Calculated properties

When the solution-phase reaction [TeO(C2H4NO2)(OH)4]⁻ + C2H5NO2 ⇌ [TeO2(C2H4NO2)2(OH)]⁻ + 2 H2O in water (ligand, in any protonation state: glycinate) is calculated with PBE0-D3(BJ)/SMD//B3LYP-D4 with no outer waters (remark: not checked against measurements, and ωB97M-V/SMD's mean absolute error on binding constants is 9.3 log units), the log_10 K (25 °C) is -5.9.

We ran r2SCAN-D4/SMD//B3LYP-D4 with no outer waters on the reaction [TaO(C2H4NO2)(OH)3]⁻ + C2H5NO2 ⇌ [TaO(C2H4NO2)2(OH)2]⁻ + H2O in aqueous solution (ligand, in any protonation state: glycinate) (remark: not checked against measurements, and ωB97M-V/SMD's mean absolute error on binding constants is 9.3 log units) and found that its log_10 K (25 °C) is -1.3.

We ran ωB97M-V/C-PCM//B3LYP-D4 with no outer waters on the aqueous equilibrium [TeO(OH)2(H2O)] + C4H6O6 ⇌ [Te(C4H4O6)(OH)2] + 2 H2O (ligand, in any protonation state: L-tartrate) (remark: not checked against measurements, and ωB97M-V/SMD's mean absolute error on binding constants is 9.3 log units) and found that its log_10 K (25 °C) is 4.9.